Calculated properties

- Co4PtAl5(1 1 0) (space group P4/mmm), 5.9 Å thick film: HSE06 (remark: doubtful: the run may have ended in a false, metastable or unconverged electronic or spin state) work function φ 4.6 eV
- Hf2Co6B (space group Fm-3m), (111) surface, 4.3 Å film: r2SCAN work function φ 4.6 eV
- LaPdCuSn2(0 1 0) (space group P2_1/m), 11.1 Å thick film: PBEsol work function φ 4.1 eV
- HgP2(11-20) (space group Cm), 6.7 Å thick film: HSE06 work function φ 4.8 eV
- Ti3Ru2(1 1 0) (space group P4/mmm), 4.3 Å thick film: HSE12 work function φ 4.2 eV
- CoCu2Al(0 1 0) (space group C2/m), 8.1 Å thick film: HSE06 (remark: doubtful) work function φ 4.0 eV
- MgScZr(0 0 1) (space group P4/nmm), 13.4 Å thick film: PBEsol work function φ 3.6 eV
- RuPtNi2Al2(1 1 0) (space group P4mm), 9.9 Å thick film: r²SCAN-L work function φ 4.9 eV
- Nb4B2SnAs (space group P-6m2), (11-20) surface, 5.0 Å film: HSE06 work function φ 4.0 eV
- TaSn2S2Se4 (space group C2/m), ultrathin sheet, 1-layer: r²SCAN+D3(BJ) work function φ 5.4 eV
- MnFe3Co3 (space group R3m), (11-20) surface, 4.9 Å film: PBEsol (remark: doubtful) work function φ 4.3 eV
- GaSnTe (space group R-3m), ultrathin sheet, 1-layer: LDA work function φ 4.4 eV